Computed values

Calculations on Al(CH3)F2 surface species on a NiAl(100) slab with aluminum termination with optB88-vdW//rev-vdW-DF2 (remark: the same calculation in rev-vdW-DF2 missed its lab check on binding energies) yield a ΔG_ads (harmonic approximation, 200 °C, 10 Pa) of -1.29 eV, a ΔG_ads (harmonic approximation, 300 °C, 10 Pa) of -1.02 eV and a ΔG_ads (harmonic approximation, 400 °C, 10 Pa) of -0.77 eV.
Calculations on Al(N(CH3)2)2(iPr-amd) adsorbed on Al-terminated Ni2Al3(10-11) (iPr-amd: N,N'-diisopropylacetamidinate) with r²SCAN+rVV10//rev-vdW-DF2 (remark: the same calculation in rev-vdW-DF2 missed its lab check on binding energies) yield a ΔG_ads (harmonic approximation, 200 °C, 10 Pa) of -0.87 eV, a ΔG_ads (harmonic approximation, 300 °C, 10 Pa) of -0.49 eV and a ΔG_ads (harmonic approximation, 400 °C, 10 Pa) of -0.12 eV.
Calculations on CHCOH* on Al/Cu-terminated η2-CuAl(001), Miller indices in the b < c < a setting with optB88-vdW//rev-vdW-DF2 (remark: the same calculation in rev-vdW-DF2 missed its lab check on binding energies) yield a ΔG_ads (harmonic approximation, 200 °C, 10 Pa) of -1.40 eV, a ΔG_ads (harmonic approximation, 300 °C, 10 Pa) of -1.13 eV and a ΔG_ads (harmonic approximation, 400 °C, 10 Pa) of -0.86 eV.